Calculated properties

With DFT-r2SCAN, we obtain for Ga₆As₅N in P31m, No. 157 a formation energy referenced to the P63mc phases of GaN and GaAs of 91.51 meV per atom.